## Ti3Pt [Pm-3n]
DFT-LDA results
density of states within about 0.4 eV of the Fermi energy: 1.267 states/eV per atom

## orthorhombic TiMo3Se8 [Pmm2], neutral Se vacancy (site 3 of 4), 48-site supercell
GFN1-xTB (tight binding) results
remark: doubtful: it relaxed to a cell whose proportions differ from the given one's by over 8%
density of states within about 0.4 eV of the Fermi energy: 0.526 states/eV per atom

## Ta4NbMo3 [Pmmm], neutral Ta vacancy (next to 6 Mo, 2 Nb and 6 Ta), 32-atom cell
r2SCAN+SOC results
density of states within about 0.4 eV of the Fermi energy: 0.903 states/eV per atom

## MoPt2SiGe2 [Pmc21]
DFT (PBEsol) results
density of states within about 0.4 eV of the Fermi energy: 0.241 states/eV per atom